First-principles data

DFT-PBEsol predicts that a substitutional hafnium impurity at the niobium site in tetragonal Ir2MgNb2 (space group No. 127) (1 out of 12) has a substitution energy of -0.55 eV.
DFT-PBEsol predicts that a substitutional sodium impurity at the magnesium site in orthorhombic MgO6Pt3 (space group No. 65) (1 out of 6) has a substitution energy of 2.41 eV.
DFT-PBEsol gives a substitutional bismuth impurity at the tin site in tetragonal In2SnTe (space group No. 122) (1 out of 8) (remark: doubtful) a substitution energy of 0.05 eV.
PET-OMat-S (machine-learned potential) gives a substitutional silver impurity at the copper site in tetragonal Cu4Nb5Si4 (space group No. 87) (1 out of 12) a substitution energy of 0.93 eV.
r2SCAN+D3(BJ)-ATM gives a substitutional chlorine impurity at the selenium site (site 1 of 2) in rhombohedral C3NSe4Y8 (space group No. 166) (1 out of 8) (remark: doubtful: it includes the strain energy of another functional's geometry) a substitution energy of 0.08 eV.
TM predicts that Co substituting for Li in LiScHf2O6 (space group R3) (1 in 4) (remark: doubtful: it includes the strain energy of another functional's geometry) has a substitution energy of 3.72 eV.
DFT-r2SCAN gives a substitutional lanthanum impurity at the barium site in cubic Ba2InO6W (space group No. 225) (1 out of 8) a substitution energy of 0.55 eV.
DFT-HSE06 predicts that a substitutional scandium impurity at the hafnium site in trigonal HfPTi (space group No. 157) (1 out of 9) has a substitution energy of -0.24 eV.
r2SCAN+rVV10 predicts that a substitutional iodine impurity at the tellurium site (6-fold site) in hexagonal Sb2Te (1 out of 12) (remark: doubtful: it includes the strain energy of another functional's geometry) has a substitution energy of 0.17 eV.
PET-MAD-S 1.6 (machine-learned potential) predicts that Sb substituting for Si in Y3Ag3Si2Ge (space group P31m) (1 in 6) has a substitution energy of -0.39 eV.
PET-OMat-S (machine-learned potential) gives Au substituting for Ir (next to 3 Co and 9 Ir) in Ir3Co (space group C2/m) (1 in 27) a substitution energy of 1.08 eV.
SOGGA gives Cl substituting for C (site 4 of 4) in Ta7NbC4 (space group P3m1) (1 in 16) (remark: doubtful: it includes the strain energy of another functional's geometry) a substitution energy of 4.17 eV.
SOGGA11 gives a substitutional cadmium impurity at the zinc site in perovskite GeO3Zn (space group No. 62) (1 out of 8) a substitution energy of 0.81 eV.
PET-OMat-S (machine-learned potential) gives a substitutional germanium impurity at the sulfur site (site 4 of 5) in monoclinic SZn (space group No. 8) (1 out of 20) a substitution energy of 3.86 eV.
r2SCAN+SOC gives a substitutional tin impurity at the aluminum site in monoclinic AlBiS2 (space group No. 12) (1 out of 8) (remark: doubtful) a substitution energy of 2.12 eV.
DFT-r2SCAN predicts that a substitutional germanium impurity at the phosphorus site in dittmarite-type CoH2KO5P (1 out of 4) (remark: doubtful) has a substitution energy of 3.92 eV.
N12 predicts that a substitutional lead impurity at the tin site in monoclinic AsBe2P3Sn2 (space group No. 5) (1 out of 12) has a substitution energy of 1.03 eV.
MACE-MPA-0 (machine-learned potential) gives a substitutional palladium impurity at the silicon site in FeSi-type RuSi (space group No. 198) (1 out of 16) a substitution energy of 2.54 eV.
PET-OMat-S (machine-learned potential) gives a substitutional sulfur impurity at the bromine site in tetragonal AuBr4Cl2CuRb2 (space group No. 139) (1 out of 12) a substitution energy of 1.69 eV.
DFT (LDA) gives a substitutional sulfur impurity at the nitrogen site in trigonal CNP2V4 (space group No. 164) (1 out of 4) (remark: doubtful: it includes the strain energy of another functional's geometry) a substitution energy of 2.12 eV.
MACE-MPA-0 (machine-learned potential) predicts that a substitutional lanthanum impurity at the barium site in tetragonal BaCuGe3 (space group No. 107) (1 out of 5) has a substitution energy of -0.42 eV.
DFT-PBEsol predicts that Sb substituting for S in LiAgAl2S4 (space group I-4) (1 in 16) (remark: doubtful) has a substitution energy of 3.22 eV.
DFT-r2SCAN predicts that a substitutional gallium impurity at the germanium site in tetragonal CuGeTi (space group No. 139) (1 out of 18) has a substitution energy of 0.48 eV.
PET-OMat-S (machine-learned potential) gives a substitutional copper impurity at the silver site in tetragonal AgCo3Ti8 (space group No. 123) (1 out of 4) a substitution energy of 0.05 eV.